Calculated properties

Crystal, Symmetry, Theory, Largest local d moment surviving at long times in the paramagnet [μB], Largest unscreened (instantaneous) d-shell local moment [μB]
titanium chromium carbide (Ti3CrC4), R-3m, PBEsol+DMFT, 0.636, 2.008
titanium tin platinum sulfide (TiSnPt2S8), P2/m, PBEsol+DMFT, 0.000, 1.416